According to hybrid DFT (HSE06), the Fe<sub>Si</sub> defect in beta-silicon nitride (lowest-energy configuration for each charge state) (remark: not checked against measurements) has an E(−1/−2) - E<sub>VBM</sub> of 3.71 eV, a pressure coefficient of the energy separation from the VBM up to the (-1/-2) level of 17 meV/GPa and a d[E<sub>C</sub> − ε(-1/-2)]/dP of -3 meV/GPa.
At the DFT-PBEsol level, zinc blende Al0.75Sc0.25N with Mg on 8.33% of the cation sites and Si on 8.33% of the cation sites (stress-free, one quasi-random Al28Sc12Si4Mg4N48 cell) (remark: not checked against measurements) shows a relative energy with respect to the wurtzite phase of 103.4 meV per formula unit.
At the hybrid DFT (HSE06) level, interstitial H close to the a-SiO<sub>2</sub>/(010)-oriented β-Ga<sub>2</sub>O<sub>3</sub> interface (2.1 Å into the β-Ga2O3 from interface 2, bonded to 1 O at charge +1, bonded to 1 O at charge -1) (remark: one site in one model; one charge is only metastable; the H stays a proton, with its electrons on the stack's own atoms; this method missed its lab check) shows a (+1/-1) charge-state transition level above the valence-band edge of β-Ga<sub>2</sub>O<sub>3</sub> of 4.37 eV, a transition level below conduction band of β-Ga2O3 (+1/-1) of -0.18 eV, a Fermi level above the amorphous SiO<sub>2</sub> VBM at which charge states +1 and -1 have equal formation energy of 4.14 eV and an E<sub>C</sub> − E<sub>t</sub> (+1/-1, a-SiO<sub>2</sub>) of 3.33 eV.
According to DFT (r2SCAN), an In atom (with a share of the trapped electrons; neighbours O at 2.14, 2.19 and 2.23 Å; nearest metal Ga at 2.99 Å; 1.63 Å from the defect) at an O vacancy (charge 0; the missing O was bonded to 1 In and 2 Ga; nearest metals In at 1.6 Å, Ga at 1.8 Å, Ga at 2.1 Å, In at 2.9 Å and In at 3.6 Å) in amorphous mixed oxide of indium, gallium and zinc in the atomic proportions 2:3:1 (remark: such values missed their lab check, which had only other elements; a learned potential made the glass; the sign means little, as η is near 1) has a ¹¹⁵In nuclear quadrupole coupling constant (C_Q) of -184 MHz and an EFG tensor asymmetry of 0.95.
At the DFT (r2SCAN) level, the K<sub>Hf</sub> defect in hafnon (hafnium silicate) shows a r<sub>min</sub>(K–O), charge state q = +1 of 2.25 Å, a potassium displacement from the lattice site in the +1 charge state of 0.16 Å, a r<sub>min</sub>(K–O), charge state q = -2 of 2.31 Å, a potassium displacement from the lattice site in the -2 charge state of 0.02 Å, a r<sub>min</sub>(K–O), charge state q = -3 of 2.32 Å and a potassium displacement from the lattice site in the -3 charge state of 0.01 Å.
At the hybrid DFT (HSE06) level, the V<sub>O</sub>–Sr<sub>Zr</sub> pair in monoclinic zirconia in #14 (lowest-energy configuration for each charge state) (remark: not checked against measurements) shows a lowest principal value of the force dipole tensor at defect charge q = 0 (positive when it dilates the crystal) of 8.2 eV, a second-largest principal component of the elastic dipole tensor for charge state 0 (positive if the defect expands the lattice) of 10.1 eV and a largest eigenvalue of the defect force-dipole tensor at charge 0 (positive when the defect expands the lattice) of 15.4 eV.
According to hybrid DFT (HSE06), N on O's site next to N on O's site in Si2N2O in Cmc21 (charge +1, spin 1/2, about Cs symmetry, nucleus: Si with 4 N at 1.69 to 1.84 Å, 1.84 Å from the atom with the most spin, mean of 2 alike) (remark: the isotropic part lacks core polarization) has a ²⁹Si A-tensor principal component of least magnitude of 14.9 MHz, a ²⁹Si hyperfine parameter A<sub>2</sub> (principal values ordered by magnitude) of 15.4 MHz and a ²⁹Si principal hyperfine coupling constant of largest magnitude of 16.8 MHz.
At the hybrid DFT (HSE06) level, the Zn<sub>Al</sub>–Ge<sub>Al</sub> pair in aluminum nitride (charge -1, spin 1/2, about C1 symmetry, nucleus: Al with 4 N at 1.84 to 1.90 Å, 3.21 Å from the atom with the most spin) (remark: this charge is never the stable one; the isotropic part lacks core polarization) shows a smallest-magnitude principal value of the ²⁷Al hyperfine tensor of 20.2 MHz, an intermediate-magnitude principal value of the ²⁷Al hyperfine tensor of 20.4 MHz and a principal ²⁷Al hyperfine coupling of largest magnitude of 26.7 MHz.
According to HSE06 on r²SCAN geometries, an O atom (bonded to 2 In, 1 Ga and 1 Zn; 3.97 Å from the defect) at interstitial H (charge -1; as a hydroxyl; nearest metals Zn at 2.4 Å, In at 2.7 Å, In at 2.8 Å, In at 2.8 Å and Ga at 3.4 Å) in amorphous mixed oxide of indium, gallium and zinc in the atomic proportions 4:2:3 (remark: such values missed their lab check; a learned potential made the glass; it may ionize in a larger cell; metals trap two of the electrons, and in HSE06 such forms are almost never as stable as charge +1; includes a lasting rearrangement of the glass) has a ¹⁷O quadrupolar coupling constant C_Q of -3.45 MHz.
At the r²SCAN+rVV10 level, the reaction AsH3(g) → AsH2* + H* (dissociative adsorption; AsH2 goes to the In atom and H to the P atom) at two top atoms that face each other across a trough (bare In and bare P) on clean InP(110) (1.47 nm² cell) shows a TS bond length of the new As-In bond of 2.70 Å, a TS bond length of the new H-P bond of 1.71 Å, a saddle-point distance R(As···H) of the bond broken in the reaction of 1.84 Å and a lower bound on the imaginary frequency of the transition state of 640 cm^-1.
At the LAK on r²SCAN geometries level, a Zn atom (neighbours O at 1.88, 1.93, 2.01 and 2.25 Å; nearest metal Ga at 2.84 Å; 2.48 Å from the defect) at interstitial H (charge +1; as a hydroxyl; nearest metals Ga at 2.3 Å, Zn at 2.4 Å, Zn at 2.5 Å, Ga at 2.7 Å and Ga at 2.8 Å) in Ga-Zn-O in the amorphous phase (Ga:Zn at. ratio 1:1) (remark: such values missed their lab check; a learned potential made the glass) shows a ⁶⁷Zn C_Q of -37.2 MHz and an EFG tensor asymmetry of 0.73.
At the CCSD(T) with measured sublimation enthalpies level, the reaction Pt(MeCp)(CH3)3(g) + 9 HCOOH(g) → Pt(s) + 18 CO(g) + 17 H2(g) shows a ΔH<sub>rxn</sub>(298 K) of 12.29 eV.
According to ωB97M-V//ωB97X-D3(BJ), gaseous Ni(CH3NC(CH3)NCH2)(Me-amd) (Me-amd: N,N'-dimethylacetamidinate) (remark: spin-contaminated) has an energy of the quartet relative to the doublet of 36.3 kJ/mol.
According to hybrid DFT (HSE06), H interstitial near the HfO<sub>2</sub>–Si(001) interface (0.8 Å into the amorphous HfO2 from interface 2, the lower (001) face of Si against HfO2, bonded to 1 O at charge +1, bonded to 2 Hf at charge -1, Fermi level at the VBM of Si, against H2 molecules) (remark: one site in one model; its rebonding leaves an atom further out short of a bond; not checked against measurements) has a formation energy, charge state 0 of 1.44 eV.
According to harmonic transition-state theory on rev-vdW-DF2, the reaction Ru(C2H5)Cp(CO)2* → Ru(C2H5)Cp(CO)* + CO* on Ru(10-15) precovered with 8.9 NH per nm² (surface cell area 1.69 nm²) (remark: this method missed its lab check on clean surfaces' barriers; may be too fast, as any rise to the separated fragments isn't counted) has a log₁₀ of the forward rate constant k<sub>f</sub> (s⁻¹) at 200 °C of 8.5, a log₁₀ of the forward rate constant k<sub>f</sub> (s⁻¹) at 300 °C of 9.4, a log₁₀ of the forward rate constant k<sub>f</sub> (s⁻¹) at 400 °C of 10.0 and a log10 of the unblocked reaction probability per gas-surface encounter at 300 °C (no blocking by the layer) of 0.0.
At the HISS level, a regular Si-N bond near the nitrided SiO<sub>2</sub>/4H-SiC interface on the polar faces (1.6 Å into the amorphous SiO2 from interface 1, the Si face, (0001), of 4H-SiC against nitrided SiO2, total charge 0, reaction: Si-N + H2O → Si-OH + H-N) (remark: one path at one site in one model; may include a change elsewhere in the stack; not checked against measurements) shows a forward reaction barrier of 1.38 eV, an activation energy of the reverse reaction of 1.10 eV and a reaction energy (negative = exothermic) of 0.28 eV.
According to harmonic transition-state theory on r²SCAN+rVV10//rev-vdW-DF2, the reaction CH3CH2I* → C2H5* + I* on Mo(110) precovered with 2.3 (EtCp) per nm² (1.75 nm² cell) (remark: the same calculation in rev-vdW-DF2 missed its lab check on clean surfaces' barriers; the barrier may be too high, as the path starts above the reactants' lowest state; the barrier may be too low, as DFT didn't follow the whole path; any barrier to entering the layer is left out) has a log10 of the unblocked reaction probability per gas-surface encounter at 300 °C (no blocking by the layer) of 0.0.
According to r²SCAN+rVV10, a loss peak (mostly the symmetric C-H stretch of CH3 bonded to Si) in the infrared difference spectrum (after less before, reacting groups only, field normal to the surface, 20 cm-1 line width) of the step O-SiMe3* + MoO2Cl2 → O-MoO2Cl* + SiMe3Cl (earlier: SiMe3(NMe2) binds at O-H and loses NMe2 as HNMe2) on SiO<sub>2</sub>(101) (α-cristobalite, 4.9 single silanols/nm²) (cell area 1.6 nm²) (remark: such values missed their lab check in r2SCAN+rVV10; the product may have lower forms) has an ω<sub>harm</sub> of 3010 cm^-1.
At the ωB97X-D3(BJ) level, gaseous SiH(CH2CH3)3 shows a dipole moment of 0.62 D.
At the DFT (r2SCAN) level, an O atom (bonded to 1 In and 2 Ga; 2.86 Å from the defect) at an O vacancy (charge +2; the missing O was bonded to 1 In and 2 Ga; nearest metals Ga at 2.2 Å, Ga at 2.4 Å, Ga at 2.8 Å, Ga at 2.8 Å and In at 2.9 Å) in In-Ga-O in the amorphous phase (In:Ga at. ratio 1:5) (remark: not checked against measurements; a learned potential made the glass; without the cell's charged background, about 0.2 eV higher per unit of positive charge; with the core hole its sign may differ) shows an initial-state O 1s core-level binding energy shift relative to the O average in the defect-free film of -0.52 eV and an O 1s BE shift (initial state only, same atom, defective minus pristine) of 0.34 eV.
At the TASK on r²SCAN+rVV10 geometries level, an MFM capacitor at 0 V (ferroelectric: Pca21 Hf<sub>0.5</sub>Zr<sub>0.5</sub>O<sub>2</sub> (111), both electrodes: Ir (111)) (6 cation planes thick, ordered alloy, fcc Ir strained to fit the film, abrupt single-domain model, polarization counted from cubic fluorite, with 1/2 O removed for each outermost cation at its top interface, polarized away from the top interface) (remark: the same calculation in HSE06 missed its lab check) shows an electron barrier Φ<sub>e</sub> at the interface with negative bound polarization charge of 2.37 eV, an electron SBH at the interface on the head side of the polarization vector of 2.70 eV, a p-type SBH (polarization away from the interface) of 2.93 eV and a depth of the valence-band maximum below the electrode Fermi level (P toward the interface) of 2.60 eV.
According to HSE06 ΔSCF on r²SCAN geometries, the Be<sub>C</sub>–Al<sub>C</sub> pair in diamond (carbon) (charge -1, atom: C with 3 C at 1.51 to 1.52 Å and 1 Al at 1.86 Å, 1.9 Å from the defect) (remark: such values missed their lab check; one k-point can split like atoms by about 0.3 eV) has a C 1s binding energy shift with respect to the pristine bulk of -3.18 eV.
At the hybrid DFT (HSE06) level, the Cl<sub>C</sub>–B<sub>Si</sub> pair in 4H-silicon carbide (4H polytype, charge -1, spin 1/2, on the hexagonal site of C and the quasi-cubic site of Si, about C1 symmetry, nucleus: B with 3 C at 1.65 Å, part of the defect, 3.91 Å from the atom with the most spin) (remark: in a test radical the isotropic part was over 25% off the all-electron value) shows an a<sub>iso</sub>(¹¹B) of 1.37 MHz and an A<sub>dip</sub>(¹¹B) (A∥ = A<sub>iso</sub> + 2A_dip) of 0.34 MHz.
At the r²SCAN+rVV10 level, the etch step *Ga + *NH + HF(g) + NH3(g) → *Ga-F + *NH-H + NH3(g) (HF splitting its H-F bond over Ga and NH, with NH3 as the proton's relay) on NH<sub>2</sub>- and H-covered (10-10) face of GaN (one NH<sub>2</sub> on each topmost gallium, one H on each topmost nitrogen) (0.99 nm² surface cell) (remark: not checked against measurements) shows a coadsorption energy E<sub>coads</sub> of both reactant molecules (negative = bound) of -1.22 eV.
According to rev-vdW-DF2 on r²SCAN+rVV10 geometries, single Zr atom on freestanding pristine monolayer 1T-PtSe<sub>2</sub> (remark: the same calculation in r2SCAN+rVV10 missed its lab check; at its deepest site the atom has taken the place of one Pt, which it pushed off) has a binding energy at the most stable site, relative to the free atom (positive = bound) of 7.48 eV.
At the r²SCAN with a full core hole level, an O atom (neighbours In at 2.07 Å (which has 6 O), In at 2.08 Å (6 O), In at 2.11 Å (6 O)) in In-Ga-O in the amorphous phase (In:Ga at. ratio 1:1) (defect-free quenched configuration #7, spectral broadening 1 eV, measured ZnO peak used as the energy calibration standard) (remark: such values missed their lab check; a learned potential made the glass) shows an O K-edge absorption onset at a cross section of 0.25 Mb of 531.37 eV, a centre of gravity of the oxygen K-edge X-ray absorption spectrum over 528–548 eV of 538.34 eV, an oxygen K-edge absorption peak energy (1st of 3 peaks) of 533.1 eV, an O K-edge XAS peak position (peak 2 of 3) of 537.5 eV and an energy position of peak 3 of 3 in the O K-edge absorption spectrum of 543.1 eV.
At the DD-RSH-CAM level, the Pt<sub>Bi</sub> defect in α-bismuth telluride (remark: a further charge may be stable; this method missed its lab check) shows a maximum stable charge state, q<sub>max</sub> of 1 e and a lowest charge state that is stable of -1 e.
At the harmonic transition-state theory on rev-vdW-DF2 level, the reaction Rh(acac)(cod)* → Rh(CH3C(O)CHC(CH2)O)(cod)* + H* on Rh(111) precovered with 5.1 O per nm² (1.57 nm² cell, acac: acetylacetonate, cod: 1,5-cyclooctadiene) (remark: this method missed its lab check on clean surfaces' barriers; any barrier to entering the layer is left out; may be too fast, as any rise to the separated fragments isn't counted) shows a log10 of the unblocked reaction probability per gas-surface encounter at 300 °C (no blocking by the layer) of 0.0.
At the PBEsol on r²SCAN geometries level, interstitial B (1.2 Å outside the electrode's outer plane; nearest its centre are B at 0.0 Å, O at 1.4 Å and O at 1.4 Å) in a stack of monoclinic ZrO2(010) between TiN(001) electrodes with 5.5 more O per nm² (remark: atoms' shifts narrowly missed their lab check; one small model of the interface; includes a wider rearrangement of the stack) shows a defect-induced ΔE<sub>B</sub>(N 1s) (initial state, one atom 3.3 Å from the defect center, lower of 2 distinct values there) of -0.14 eV, an initial-state ΔBE(N 1s) due to the defect (single atom, higher ΔBE of 2 site types 3.3 Å from defect center) of 0.16 eV, an O 1s ΔBE due to the defect (initial state, single atom, r = 3.3 Å from the defect centre) of -0.07 eV and a Ti 2p ΔBE due to the defect (initial state, single atom, r = 3.5 Å from the defect centre) of 0.08 eV.
At the r²SCAN+rVV10//rev-vdW-DF2 level, solid C9H19BN2 (SMILES [BH3-]c1n(C(C)C)cc[n+]1C(C)C) (P21/c phase, molecular solid, 4 formula units in each primitive cell) (remark: the same calculation in rev-vdW-DF2 missed its lab check on differences between like compounds) shows a sublimation energy excluding zero-point and thermal contributions of 116.7 kJ/mol and a molar sublimation enthalpy Δ_subH_m(298 K) of 110.3 kJ/mol.
According to RPBE//rev-vdW-DF2, MoBr<sub>4</sub>* dissociation into MoBr<sub>3</sub>* and Br* on the Si-terminated (112) surface of tetragonal MoSi<sub>2</sub> with 8.1 preadsorbed Cl atoms per nm² (surface cell area 1.24 nm²) (remark: the surface itself rearranges; the layer has a lower arrangement that the search missed; the saddle has no imaginary mode on a rigid slab; the layer rearranges into a higher form than its reference, and a lower one may exist; may include a further rebuilding of the surface; the reactant is unbound in this method, so this means little) has an E<sub>a</sub> from the adsorbed reactant of 2.99 eV.
At the CCSD(T)//ωB97X-D3(BJ) level, the protonolysis reaction Al(CH<sub>3</sub>)<sub>2</sub>Cl + CH<sub>3</sub>C(O)OH → Al(CH<sub>3</sub>C(O)O)(CH<sub>3</sub>)Cl + CH<sub>4</sub> in the gas phase shows a reaction enthalpy ΔH<sub>r</sub> (298 K) of -217.9 kJ/mol.